Calculated properties

formula; space group; system; method; remark; result
CaYAgCu; F-43m; Pb(Ag), on 1 of 8 sublattice sites; PBEsol; -; mean density of states in a window of roughly ±0.4 eV centred on E_F 0.660 states/eV per atom
TaNbMo6; P4/mmm; Cr substituting for Nb, 1 in 4; PBEsol; -; mean density of states in a window of roughly ±0.4 eV centred on E_F 0.522 states/eV per atom
Hf4CuZn3; P4/mmm; Cu(Hf)^0 (14-fold site), 32-atom supercell; HSEsol; -; mean density of states in a window of roughly ±0.4 eV centred on E_F 0.504 states/eV per atom
TiFeIrIn; F-43m; Pd(Ir), on 1 of 8 sublattice sites; r2SCAN; -; "mean density of states in a window of roughly ±0.4 eV centred on E_F 0.715 states/eV per atom; spin polarization near the Fermi level -22.95 %; M_tot per cell 14.13 μB; maximum spin magnetic moment on a single atom 2.547 μB"
Sr2Pd4AuGa3; P-4m2; Zn(Ga) (5-fold site), Zn doping level: 16.7%; r2SCAN; -; mean density of states in a window of roughly ±0.4 eV centred on E_F 0.424 states/eV per atom
TaW5Mo2; I4/mmm; Mo(Ta)^0, 32-atom supercell; PBEsol; -; mean density of states in a window of roughly ±0.4 eV centred on E_F 0.466 states/eV per atom
Pt2CuAl; P4/mmm; -; r2SCAN; -; mean density of states in a window of roughly ±0.4 eV centred on E_F 0.202 states/eV per atom
TaSn3S8; C2/m; -; r2SCAN; -; mean density of states in a window of roughly ±0.4 eV centred on E_F 0.171 states/eV per atom
LaZnRhGe2; I-4m2; v(Rh)^0, 25-atom supercell; r2SCAN; -; mean density of states in a window of roughly ±0.4 eV centred on E_F 0.401 states/eV per atom
Ta2Mo; I4/mmm; neutral Ta-on-Mo antisite, 27-atom cell; HSE06; -; mean density of states in a window of roughly ±0.4 eV centred on E_F 0.821 states/eV per atom
Y3AlN; Pm-3m; Ga substituting for Al, 1 in 7; PBEsol; -; mean density of states in a window of roughly ±0.4 eV centred on E_F 0.379 states/eV per atom
LaCuO3; R-3c; Pb(Cu), on 1 of 8 sublattice sites; r2SCAN; -; mean density of states in a window of roughly ±0.4 eV centred on E_F 0.261 states/eV per atom
Sr3MgAg8; Cm; neutral Mg-on-Sr antisite (next to 12 Ag, 3 Mg and 1 Sr), 36-atom cell; r2SCAN+D3(BJ); -; mean density of states in a window of roughly ±0.4 eV centred on E_F 0.449 states/eV per atom
Mn3Co7Pt2; Pm; Ni(Co) (site 2 of 4), on 1 of 14 sublattice sites; HSE06; doubtful: the cell isn't fully relaxed; "mean density of states in a window of roughly ±0.4 eV centred on E_F 0.250 states/eV per atom; spin polarization near the Fermi level -19.94 %; M_tot per cell 52.75 μB; maximum spin magnetic moment on a single atom 4.163 μB"
TaSn2S4Se2; C2/m; -; r2SCAN+SOC; -; mean density of states in a window of roughly ±0.4 eV centred on E_F 0.239 states/eV per atom
Zr3TaWC5; R3m; -; mBEEF; -; mean density of states in a window of roughly ±0.4 eV centred on E_F 0.258 states/eV per atom
Ag6InSb; Pmm2; -; r2SCAN; -; mean density of states in a window of roughly ±0.4 eV centred on E_F 0.269 states/eV per atom
Ba2Pt4GeSb3; P-4m2; -; OFR2; -; mean density of states in a window of roughly ±0.4 eV centred on E_F 0.503 states/eV per atom
Y6Sb2As3Te; P-1; neutral Sb-on-As antisite (site 1 of 2), 36-atom cell; PBEsol; -; mean density of states in a window of roughly ±0.4 eV centred on E_F 0.227 states/eV per atom
TaNb3V2C3; P3m1; Va(Ta)^0, 36-atom supercell; HSE06; -; mean density of states in a window of roughly ±0.4 eV centred on E_F 0.341 states/eV per atom
BaZnIn3; I4mm; neutral B interstitial, 25-atom cell; HSE06; -; mean density of states in a window of roughly ±0.4 eV centred on E_F 0.279 states/eV per atom
Ca3PdAl3Ge2; P31m; -; SG4; -; mean density of states in a window of roughly ±0.4 eV centred on E_F 0.376 states/eV per atom
VFe2NiPt2; I4mm; -; r2SCAN; -; "mean density of states in a window of roughly ±0.4 eV centred on E_F 0.683 states/eV per atom; spin polarization near the Fermi level -17.66 %; maximum spin magnetic moment on a single atom 3.069 μB"
Ru4Al23Pb; Cm; -; r2SCAN+SOC; -; mean density of states in a window of roughly ±0.4 eV centred on E_F 0.273 states/eV per atom